First-principles data

r²SCAN gives interstitial Ta in zinc-blende CdS [F-43m] a nearest-neighbour Ta–S distance, charge state +5 of 2.28 Å, a nearest-neighbour Ta–S distance, charge state +4 of 2.35 Å, a nearest-neighbour Ta–S distance, charge state +2 of 2.33 Å and a nearest-neighbour Ta–S distance, charge state +1 of 2.43 Å.
HSE06 gives the Ta interstitial (Ta_i) in 1T-hafnium disulphide [No. 164] a nearest-neighbour Ta–S distance, charge state +5 of 2.44 Å, a nearest-neighbour Ta–S distance, charge state +4 of 2.46 Å, a nearest-neighbour Ta–S distance, charge state +3 of 2.49 Å, a nearest-neighbour Ta–S distance, charge state +2 of 2.52 Å, a nearest-neighbour Ta–S distance, charge state +1 of 2.52 Å and a nearest-neighbour Ta–S distance, charge state 0 of 2.52 Å.